Simulation summary

Formula; System; Theory; Remark; Result
IrCp(CO)2 adsorbed on Ir(211) precovered with 1.6 (Cp) per nm²; 1.82 nm² of surface per periodic cell; r2SCAN+rVV10//rev-vdW-DF2; the same calculation in rev-vdW-DF2 missed its lab check on clean surfaces; chemisorption or physisorption energy (negative if bound) -5.16 eV
interstitial O near the interface of Al2O3 on GaN(0001); 3.8 Å into the amorphous Al2O3 from interface 1, the Ga face, (0001), of GaN against Al2O3, bonded to 2 Al + 1 Ga at charge 0, bonded to 2 Al + 1 Ga at charge -2, Fermi level at the VBM of GaN, against O2 molecules; HSE06; "one site in one model; the defect moves or rebonds away from this site; not checked against measurements"; "formation energy, charge state 0 0.64 eV; formation energy, charge state -1 1.96 eV"
α-Ga2O3 (R-3c) with Ge at 6.25% of the Ga positions and a dopant density of 2.6 × 10²¹ /cm³; without spin-orbit coupling, periodic arrangement of neutral dopant atoms, undoped bulk r2SCAN cell dimensions; r²SCAN; not checked against measurements; "EF − EC (rigid-band approximation, undoped host at the same electron concentration) 1.804 eV; DOS at the Fermi level in the rigid-band approximation (undoped host, same electron density) 3e+21 per eV per cm³"
β-trisilicon tetranitride; Ge–Ge complex (GeSi–GeSi), charge -1, spin 1/2, about C1 symmetry, nucleus: Ge with 4 N at 1.87 to 1.93 Å, part of the defect and with the most spin; HSE06; "this charge is never the stable one; the isotropic part lacks core polarization"; "principal HFCC A(⁷³Ge), smallest in magnitude -560 MHz; ⁷³Ge principal hyperfine coupling constant of intermediate magnitude -563 MHz; ⁷³Ge principal hyperfine coupling constant (largest in magnitude) -595 MHz"